{"formula": "HgNaCl", "sg": "P4/nmm, tetragonal", "xc": "r²SCAN+rVV10, for the best-conducting or the mean polarisation", "first plasmon energy E_p (best-conducting or mean polarisation) [eV]": 4.10}
{"formula": "AlPd6Se2", "sg": "I4mm, tetragonal", "xc": "r²SCAN, for the best-conducting or the mean polarisation", "remark": "above a zero of ε1 at 0.72 eV that is too damped to count", "first plasmon energy E_p (best-conducting or mean polarisation) [eV]": 15.40}
{"formula": "Al2PdSr", "sg": "Cmcm, orthorhombic", "xc": "r²SCAN, for the best-conducting or the mean polarisation", "first plasmon energy E_p (best-conducting or mean polarisation) [eV]": 12.34}
{"formula": "TiNbSe3S3", "sg": "Pm", "case": "wavelength: 633, thickness: 10", "xc": "r²SCAN, for the best-conducting or the mean polarisation", "first plasmon energy E_p (best-conducting or mean polarisation) [eV]": 20.37}